{"formula": "C9H14N3O10S3Sm", "sg": "P-1", "xc": "r2SCAN+rVV10", "hole mass (at 20° from [110]) [m_e]": 3.5, "hole mass (at 20° from a) [m_e]": 18}
{"formula": "Ba5SnBi2", "sg": "#62", "xc": "r2SCAN+rVV10", "hole mass (along a) [m_e]": 1.0, "hole mass (along b) [m_e]": 1.4, "hole mass (along c) [m_e]": 2.5}
{"formula": "C9H7NaO7", "sg": "#2", "xc": "r2SCAN+rVV10", "hole mass (at 4° from [1−1−1]) [m_e]": 1.3, "hole mass (at 26° from b) [m_e]": 4.6}
{"formula": "SrSiS3", "sg": "#14", "xc": "r2SCAN+rVV10", "hole mass (at 2° from the normal to the ab plane) [m_e]": 3.3, "hole mass (along b) [m_e]": 3.4, "hole mass (at 2° from a) [m_e]": 8.3}
{"formula": "K4HCl3", "sg": "#65", "xc": "r2SCAN+rVV10", "hole mass (along c) [m_e]": 2.5}
{"formula": "YAgF4", "sg": "#62", "xc": "r²SCAN", "hole mass (along a) [m_e]": 3.5, "hole mass (along b) [m_e]": 4.0}
{"formula": "Ba2MnN3", "sg": "#64", "xc": "r²SCAN", "hole mass (along a) [m_e]": 0.63, "hole mass (along c) [m_e]": 2.4, "hole mass (along b) [m_e]": 3.4}
{"formula": "AsTeSe", "sg": "C2/m", "xc": "r2SCAN+rVV10", "hole mass (along b) [m_e]": 0.16, "hole mass (at 5° from the normal to the ab plane) [m_e]": 0.21, "hole mass (at 5° from a) [m_e]": 0.59}
{"formula": "NaTl2InCl6", "sg": "#14", "xc": "r2SCAN+rVV10", "hole mass (at 2° from the normal to the ab plane) [m_e]": 1.3, "hole mass (along b) [m_e]": 1.9, "hole mass (at 2° from a) [m_e]": 4.6}
{"formula": "Ba4Ru3PoO12", "sg": "C2/m", "xc": "r²SCAN", "hole mass (along b) [m_e]": 6.7, "hole mass (at 4° from the normal to the ab plane) [m_e]": 9.0, "hole mass (at 4° from a) [m_e]": 43}
{"formula": "CaMg14CoO16", "sg": "P4/mmm", "xc": "r2SCAN+U", "hole mass (along c) [m_e]": 4.8}
{"formula": "Cs2PdAs2", "sg": "#63", "xc": "r2SCAN+rVV10", "hole mass (along c) [m_e]": 0.53, "hole mass (along a) [m_e]": 4.8, "hole mass (along b) [m_e]": 13}
{"formula": "KLiNpCl6", "sg": "P-31c", "xc": "r2SCAN+rVV10", "hole mass (along c) [m_e]": 36}
{"formula": "C16H18OS", "sg": "#2", "xc": "r2SCAN+rVV10", "hole mass (at 28° from [110]) [m_e]": 3.5, "hole mass (at 20° from [1−10]) [m_e]": 5.9, "hole mass (at 14° from c) [m_e]": 30}
{"formula": "Tl2OsCl6", "sg": "C2/m", "xc": "r2SCAN+rVV10", "hole mass (along a) [m_e]": 2.8, "hole mass (along c) [m_e]": 4.8, "hole mass (along b) [m_e]": 7.5}
{"formula": "MnNbVO6", "sg": "Pca21", "xc": "r2SCAN+U", "hole mass (along c) [m_e]": 2.6, "hole mass (along b) [m_e]": 5.8, "hole mass (along a) [m_e]": 14}
{"formula": "BaSn2S4", "sg": "#62", "xc": "r2SCAN+rVV10", "hole mass (along a) [m_e]": 1.3, "hole mass (along c) [m_e]": 2.4, "hole mass (along b) [m_e]": 2.8}
{"formula": "CuScOSe", "sg": "P2221", "xc": "r²SCAN", "hole mass (along c) [m_e]": 0.76, "hole mass (along a) [m_e]": 1.0, "hole mass (along b) [m_e]": 3.4}
{"formula": "Ba2MgFe2B2P4O18", "sg": "P1", "xc": "r2SCAN+U", "hole mass (along a) [m_e]": 18}
{"formula": "C3H10Mn2N2Se2", "sg": "#36", "xc": "r2SCAN+rVV10", "hole mass (along c) [m_e]": 4.0, "hole mass (along b) [m_e]": 12}
{"formula": "Cs4PrAc3S8", "sg": "R-3m", "xc": "r2SCAN+rVV10", "hole mass (in the ab plane) [m_e]": 1.8, "hole mass (along c) [m_e]": 2.4}
{"formula": "ordered AuSe0.5S0.5", "sg": "#8", "xc": "r2SCAN+rVV10", "hole mass (at 10° from [101]) [m_e]": 0.32, "hole mass (along b) [m_e]": 0.62, "hole mass (at 6° from [10−1]) [m_e]": 1.3}
{"formula": "PbNpIrO6", "sg": "#163", "xc": "r²SCAN", "hole mass (in the ab plane) [m_e]": 5.9, "hole mass (along c) [m_e]": 5.4}
{"formula": "Cs2SrCl4", "sg": "#55", "xc": "r2SCAN+rVV10", "hole mass (along c) [m_e]": 5.5, "hole mass (along b) [m_e]": 6.3, "hole mass (along a) [m_e]": 8.6}
{"formula": "Mn2FeSnO6", "sg": "#1", "xc": "r2SCAN+U", "hole mass (at 21° from the normal to the bc plane) [m_e]": 1.3, "hole mass (at 8° from [11−1]) [m_e]": 5.0, "hole mass (at 12° from b) [m_e]": 8.0}
{"formula": "CH2ClHgN5", "sg": "P21/c", "xc": "r2SCAN+rVV10", "hole mass (along b) [m_e]": 3.9, "hole mass (at 4° from c) [m_e]": 6.0, "hole mass (at 4° from the normal to the bc plane) [m_e]": 43}
{"formula": "NaTlMnBr4", "sg": "#11", "xc": "r2SCAN+U+rVV10", "hole mass (at 2° from c) [m_e]": 1.1, "hole mass (along b) [m_e]": 4.4, "hole mass (at 2° from the normal to the bc plane) [m_e]": 12}
{"formula": "C7H11NO8Sr", "sg": "#2", "xc": "r2SCAN+rVV10", "hole mass (at 18° from a) [m_e]": 5.5, "hole mass (at 15° from [1−10]) [m_e]": 16, "hole mass (at 12° from the normal to the ab plane) [m_e]": 27}
{"formula": "Rb3Ca2I2Cl5", "sg": "#139", "xc": "r2SCAN+rVV10", "hole mass (in the ab plane) [m_e]": 2.7}
{"formula": "Tl2PbNpF8", "sg": "#119", "xc": "r²SCAN", "hole mass (in the ab plane) [m_e]": 6.5, "hole mass (along c) [m_e]": 3.7}
{"formula": "Ba3CdRuO6", "sg": "#167", "xc": "r²SCAN", "hole mass (in the ab plane) [m_e]": 14, "hole mass (along c) [m_e]": 2.7}
{"formula": "CaAgZnCl5", "sg": "#15", "xc": "r2SCAN+rVV10", "hole mass (at 12° from a) [m_e]": 3.4, "hole mass (along b) [m_e]": 9.9, "hole mass (at 12° from the normal to the ab plane) [m_e]": 13}